Calculated properties

| Formula | Space group | System | Functional | Result | lab value |
|---|---|---|---|---|---|
| As<sub>2</sub>SSe<sub>2</sub> | R-3m | -1.2% uniaxial strain along [11-20] | HSE06+D3 | calculated smallest direct gap 0.962 eV; energy relative to the unstrained cell 1.210 meV/atom; uniaxial stress, positive in tension -1.444 GPa | - |
| t-ZrO<sub>2</sub> | - | +1.5% shear strain between [001] and [110] | HSEsol | calculated smallest direct gap 5.755 eV | ZrO2 (tetragonal, P42/nmc): smallest direct gap = 5.87 eV (film, nanostructure, 5 nm layers in Al2O3 nanolaminate, Al2O3 absorption subtracted, optical transmission and reflection) |
| Sr3In2O5Se | P4/mmm | - | SCAN0 | calculated smallest direct gap 3.008 eV | - |
| Ag<sub>2</sub>TeCl<sub>6</sub> | R-3 | +1% biaxial strain in the (11-20) plane | LC-ωPBE | calculated smallest direct gap 8.147 eV | - |
| C10H22MgN4O16P4 | P-1 | - | HLE17 | calculated smallest direct gap 4.684 eV | - |
| PSF<sub>3</sub> | Pmn2<sub>1</sub> | at 8 GPa | LDA | calculated smallest direct gap 4.533 eV | - |
| BaGe<sub>7</sub>P<sub>12</sub> | R-3 | +2% biaxial strain in the (0001) plane, other dimensions held | r2SCAN | calculated smallest direct gap 1.359 eV | - |
| C2N2S | Pbca | +1% biaxial strain in the (100) plane | rVV10 | calculated smallest direct gap 3.500 eV | - |